First-principles data

1. Ti3Nb2 (I4/mmm), (001) surface plane, film thickness 7.3 Å: r2SCAN+D3(BJ) density of states within about 0.2 eV of the Fermi level 1.993 states/eV per atom
2. Ag3Cu2Al3 (R3m), (11-20) surface, 7.1 Å film: HSE12s (remark: doubtful) density of states within about 0.2 eV of the Fermi level 0.267 states/eV per atom
3. BaBi5 (Immm), (100) surface plane, film thickness 10.1 Å: r2SCAN+SOC (remark: doubtful) density of states within about 0.2 eV of the Fermi level 0.570 states/eV per atom
4. Zr2TiC2 (C2/m), (010) surface plane, film thickness 9.3 Å: HSE06 hybrid DFT density of states within about 0.2 eV of the Fermi level 0.255 states/eV per atom
5. MnFe2PdNi2 (P4/mmm), (110) surface, 7.4 Å film: BEEF-vdW density of states within about 0.2 eV of the Fermi level 0.812 states/eV per atom, spin polarisation near the Fermi level -63.15 %, largest spin moment on one atom 3.939 μB
6. MgCoAs (Pnma), (110) surface plane, film thickness 8.4 Å: r2SCAN+rVV10 (remark: doubtful) density of states within about 0.2 eV of the Fermi level 0.275 states/eV per atom, spin polarisation near the Fermi level 42.59 %, largest spin moment on one atom 1.607 μB
7. VMo4 (R-3m), (0001) surface plane, film thickness 17.9 Å: vdW-DF3-opt2 density of states within about 0.2 eV of the Fermi level 0.763 states/eV per atom
8. Fe3Co (P4/nmm), (100) surface plane, film thickness 8.4 Å: r2SCAN meta-GGA density of states within about 0.2 eV of the Fermi level 0.609 states/eV per atom, spin polarisation near the Fermi level -55.06 %, largest spin moment on one atom 3.246 μB
9. Sr5Mg (P-62m), (10-10) surface plane, film thickness 18.2 Å: r2SCAN meta-GGA (remark: doubtful) density of states within about 0.2 eV of the Fermi level 0.977 states/eV per atom
10. Ta4Nb5 (P-3m1), (10-10) surface plane, film thickness 8.0 Å: GGA-PBEsol density of states within about 0.2 eV of the Fermi level 1.288 states/eV per atom
11. Sc3AuAl2 (P4/mmm), (110) surface plane, film thickness 7.2 Å: r2SCAN meta-GGA density of states within about 0.2 eV of the Fermi level 0.851 states/eV per atom
12. Fe7Co2 (P-3m1), (10-10) surface, 10.3 Å film: r2SCAN meta-GGA density of states within about 0.2 eV of the Fermi level 0.517 states/eV per atom, spin polarisation near the Fermi level -42.67 %, largest spin moment on one atom 3.107 μB